Simulation summary

Formula & Symmetry & System & Theory & Remark & Result \\
\hline
Ni2AsSe2 & - & two-dimensional structure, 2L, parallel orientation, Se eclipsing Se & PBEsol+DMFT & - & largest lasting magnetic moment of any d shell in the paramagnetic regime 0.067 Bohr magnetons; maximum short-time (τ = 0) d-shell moment 1.041 Bohr magnetons; quasiparticle mass renormalization 1.165 \\
Ir3NiAu & P2/c & 2 + 2 superlattice & PBEsol+DMFT & - & largest lasting magnetic moment of any d shell in the paramagnetic regime 0.276 Bohr magnetons; maximum short-time (τ = 0) d-shell moment 1.039 Bohr magnetons; quasiparticle mass renormalization 1.288 \\
orthorhombic ordered CrHf0.5Zr0.5TaC3 & Pmn21, orthorhombic & m/n superlattice, m = 2, n = 2 & PBEsol+DMFT & not the ground state & largest lasting magnetic moment of any d shell in the paramagnetic regime 1.699 Bohr magnetons; maximum short-time (τ = 0) d-shell moment 2.432 Bohr magnetons \\
trigonal FeZr3Hf3Se2 & P31m, trigonal & m/n superlattice, m = 2, n = 2 & PBEsol+DMFT & - & largest lasting magnetic moment of any d shell in the paramagnetic regime 0.235 Bohr magnetons; maximum short-time (τ = 0) d-shell moment 1.765 Bohr magnetons; quasiparticle mass renormalization 1.077 \\
cubic RhFeTi2 & Fm-3m, cubic & - & PBEsol+DMFT & - & largest lasting magnetic moment of any d shell in the paramagnetic regime 0.502 Bohr magnetons; maximum short-time (τ = 0) d-shell moment 1.783 Bohr magnetons; quasiparticle mass renormalization 1.401 \\
ScCo2AlGa & Cmmm & 1 + 1 superlattice & PBEsol+DMFT & - & largest lasting magnetic moment of any d shell in the paramagnetic regime 0.121 Bohr magnetons; maximum short-time (τ = 0) d-shell moment 1.387 Bohr magnetons; quasiparticle mass renormalization 1.241 \\
cubic InTlNb6 & Pm-3, cubic & m/n superlattice, m = 1, n = 1 & PBEsol+DMFT & - & largest lasting magnetic moment of any d shell in the paramagnetic regime 0.215 Bohr magnetons; maximum short-time (τ = 0) d-shell moment 1.756 Bohr magnetons; quasiparticle mass renormalization 1.153 \\
AlB2-type chromium diboride & P6/mmm, hexagonal & - & PBEsol+DMFT & - & largest lasting magnetic moment of any d shell in the paramagnetic regime 0.826 Bohr magnetons; maximum short-time (τ = 0) d-shell moment 2.031 Bohr magnetons; quasiparticle mass renormalization 1.993 \\
tetragonal AuCdTi2 & P4mm, tetragonal & m/n superlattice, m = 1, n = 1 & PBEsol+DMFT & - & largest lasting magnetic moment of any d shell in the paramagnetic regime 0.235 Bohr magnetons; maximum short-time (τ = 0) d-shell moment 1.722 Bohr magnetons; quasiparticle mass renormalization 1.230 \\
cubic Fe2NbMg & Fm-3m, cubic & - & PBEsol+DMFT & - & largest lasting magnetic moment of any d shell in the paramagnetic regime 0.436 Bohr magnetons; maximum short-time (τ = 0) d-shell moment 1.761 Bohr magnetons; quasiparticle mass renormalization 1.541 \\
FeCoRuGe & P3m1 & 3 + 3 superlattice & PBEsol+DMFT & - & largest lasting magnetic moment of any d shell in the paramagnetic regime 2.726 Bohr magnetons; maximum short-time (τ = 0) d-shell moment 2.905 Bohr magnetons \\
NbSe & P-6m2 & - & PBEsol+DMFT & - & largest lasting magnetic moment of any d shell in the paramagnetic regime 0.154 Bohr magnetons; maximum short-time (τ = 0) d-shell moment 1.753 Bohr magnetons; quasiparticle mass renormalization 1.142 \\
Mo3MnSn2C2 & P3m1 & - & PBEsol+DMFT & - & largest lasting magnetic moment of any d shell in the paramagnetic regime 0.785 Bohr magnetons; maximum short-time (τ = 0) d-shell moment 2.083 Bohr magnetons; quasiparticle mass renormalization 1.438 \\
CoNi & P4/nmm & 2 + 2 superlattice & PBEsol+DMFT & - & largest lasting magnetic moment of any d shell in the paramagnetic regime 0.848 Bohr magnetons; maximum short-time (τ = 0) d-shell moment 1.629 Bohr magnetons; quasiparticle mass renormalization 2.235 \\